At the DFT (PBEsol) level, intermetallic MgCoIrSn in F$\bar{4}$3m (under biaxial strain of +3% in the (110) plane, other dimensions fixed) (remark: doubtful: the differences between the cells may be largely numerical noise or rounding) shows a MAE (positive for easy axis) of -0.001 meV per atom and an E$_{MCA}$/V (easy axis positive) of -0.010 MJ/m³.